Simulation summary

crystal  symmetry  case  functional  remark  residual resistivity ρ_0 [μΩ-cm]  residual resistivity per unit defect concentration [μΩ cm per % of sites]
CuAl  C2/m  randomly placed Cu vacancies, 12.0 per 100 lattice sites, or 24% of the Cu sites, atoms at rest, averaged over directions  LDA + Kubo-Greenwood on PBEsol geometries  not checked against measurements  24.7  2.1